formula; symmetry; functional; remark; excess enthalpy over a mechanical mixture of R3m CsLaTe₂ and R3m CsLaS₂ [meV per atom]
Cs₃La₃S₅Te; Cm, #8; HSE06; doubtful: it includes the strain energy of another functional's geometry; 16.72
Cs₃La₃S₄Te₂; P1, #1; TM; -; 30.39
Cs₃La₃STe₅; Cm, #8; r²SCAN+D3(BJ)-ATM; doubtful: it includes the strain energy of another functional's geometry; 10.27